Task: estimate the ωB97M-V/SMD//B3LYP-D4 result for the reaction in which H2O2 in water oxidizes the indium–arsenic bond of the InAs model cluster In(OH)2(H2O)-AsH2 (2 further explicit waters, etchant at 1 mol/L, multistep oxidation) (remark: this method missed its lab check; probably too high, as this functional overestimates saddles with a long O-O bond; the metal has fewer neighbors than in many solids, so may react far more easily than its film; the metal may hold too few waters; ωB97M-V's barriers on metals are below measured ones).
Answer: gas-phase electronic contribution to ΔG‡ at 25 °C 140.9 kJ/mol, continuum solvation contribution to ΔG‡ at 25 °C -3.3 kJ/mol, zero-point component ΔE_ZPE of the Gibbs activation energy at 25 °C -11.3 kJ/mol, thermal enthalpy correction to ΔG‡ (excluding ZPE) at 25 °C 4.0 kJ/mol and -TΔS term in the Gibbs free energy barrier at 25 °C -4.9 kJ/mol

Q: What does LC-ωPBE-D3(BJ)/SMD//B3LYP-D4 give for the aqueous cleavage of the W-O bond of WO2(OH)-OWO2OH (a cluster model of WO3) by HF2⁻ (3 further explicit waters, etchant at 1 mol/L, an alternative to the lowest path found, a path on which the metal first binds the new group) (remark: this method missed its lab check; the metal has fewer neighbors than in many solids, so may react far more easily than its film; the metal may hold too few waters; ωB97M-V's barriers on metals are below measured ones; forms with a further bridge, which can be much lower, were left out)?
A: The ΔG‡ at 25 °C (maximum rise in G from the reactants or any prior minimum) is 54.0 kJ/mol.